Simulation summary

rev-vdW-DF2 run on hydroxylated α-cristobalite SiO2(101) (single silanols, 4.9 OH/nm²), band of the O-H stretch of OH bonded to Hf (the highest in wavenumber of 3 such; one mode per cell) at the reacting site before the step Hf-O-H* + SiCl4 → Hf-O-SiCl3* + HCl (earlier: HfCl4 binds at O-H and loses Cl as HCl, then H2O replaces the grafted group's Cl with OH, releasing HCl (three times)), 1.6 nm² cell (remark: not checked against measurements) finished: out-of-plane IR intensity per cell = 99 km/mol
rev-vdW-DF2 run on Si(110) covered with hydrogen except at the reacting site, band of the Si-H stretch of SiH bonded to two Cl and Ge (one mode per cell) at the reacting site after the step SiH2Cl2(g) → SiHCl2* + H* (at two bonded surface atoms (bare Ge and bare Ge)), 1.3 nm² cell (remark: not checked against measurements; the product may have lower forms) finished: out-of-plane IR intensity per cell = 0.3 km/mol
rev-vdW-DF2 run on hydroxylated α-Al2O3(0001) surface with 15.3 bridging OH groups per nm², band of the bend of OH bonded to two Al and Hf (the lower in wavenumber of 2 such; one mode per cell) at the reacting site after the step O-H* + HfI4 → O-HfI3* + HI, 1.4 nm² cell (remark: not checked against measurements; the product may have lower forms) finished: out-of-plane IR intensity per cell = 62 km/mol
DFT-PBEsol run on NH2/NH-terminated β-Si3N4(0001) (6.0 NH2 nm⁻², 6.0 NH nm⁻²), band of the rock of CH3 bonded to Si (2 modes per cell) at the reacting site after the step N-H* + SiMe2(NMe2)2 → N-SiMe(NMe2)2* + CH4, 1.5 nm² cell (remark: not checked against measurements; the product may have lower forms; rough, from few k-points) finished: in-plane IR intensity per cell (x + y) = 280 km/mol